DFT results

SeTi (P-6m2, no. 187), (11-20) surface plane, 8.4 Å slab; HISS; work function 3.83 eV
Cu<sub>2</sub>GeSnY<sub>2</sub> (P3m1, no. 156), (11-20) surface plane, 8.7 Å slab; HISS; work function 3.62 eV
B<sub>2</sub>Ru (Pmmn, no. 59), (110) surface plane, 4.9 Å slab; BLYP; work function 4.76 eV
LiScPdSn (F-43m), (110) surface, 9.1 Å film; r²SCAN; work function 2.78 eV
C<sub>5</sub>Hf<sub>4</sub>Ti, slab model of the (100) surface, approximately 7 Å thick, {310} in cubic notation, with germanium replacing the outermost carbon; SOGGA; work function 3.77 eV
AgCu4Al2 (I4/mmm), (100) surface, 7.5 Å film; r²SCAN; work function 4.08 eV
Au<sub>6</sub>RhZr<sub>2</sub> (C2/m, no. 12), (100) surface plane, 12.0 Å slab; HSE06; work function 4.34 eV
Ag<sub>5</sub>Pd (Cmmm, no. 65), (100) surface plane, 8.1 Å slab; vdW-DF2; work function 4.86 eV
IrMo<sub>3</sub>Pt<sub>2</sub> (P2/m, no. 10), (100) surface plane, 4.9 Å slab; LDA; work function 5.28 eV
Ge<sub>2</sub>NbNi (P4/nmm, no. 129), (100) surface plane, 11.0 Å slab; HSE12s (remark: doubtful); work function 4.51 eV
NOSbTh<sub>2</sub> (I-4m2, no. 119), (100) surface plane, 12.0 Å slab; HSE06 (remark: doubtful); work function 3.23 eV
Au<sub>2</sub>MgSc, slab model of the (110) surface, thickness ~9 Å, Zn replacing the outermost Au atoms; mBEEF; work function 3.95 eV
BaIr (P63/mmc), (11-20) surface, 7.9 Å film; BEEF-vdW; work function 2.93 eV
BaPdSn (P2<sub>1</sub>3, no. 198), (110) surface plane, 10.0 Å slab; r²SCAN; work function 2.63 eV
MoCr2 (P63/mmc), (10-10) surface, 12.4 Å film; TM; work function 4.51 eV
Au2Cu (I4/mmm), (001) surface, 11.4 Å film; TASK; work function 4.59 eV